DFT results

Formula	Case	Functional	Remark	Mean effective coordination number of La	Mean bond length of La [Å]	Mean Bader charge of La [e]	Mean number of cations bound to F	Mean bond length of F [Å]	Mean Bader charge of F [e]
a free-standing (001) film of 6 cation layers cut from polar orthorhombic (Pca21) HfO2	polar axis c, 1×2 cell, with 2 × (OH⁻ added on the positive face and H⁺ added on the negative face), doped with 1 La for Hf and 1 F for O per 52 Å² cell, dopants in the outermost cation layer at the polarization's positive face	r2SCAN+rVV10	not checked against measurements	5.1	2.402	2.19	3	2.540	-0.79